NH₃* on Si-terminated CoSi₂(111); rev-vdW-DF2; shortest interfacial N–Si bond, adsorbate N to surface Si 1.99 angstrom; internal N-H bond length of the adsorbate 1.03 angstrom
NH₃ adsorbed on the clean NiSi(010) surface, indexed in the Pnma setting with b shortest, non-dissociative adsorption, θ = 0.89 nm⁻²; vdW-DF2 (remark: the thin slab distorts; the surface is metastable, as it has a lower form); closest bonding distance of adsorbate N to surface Si 2.04 angstrom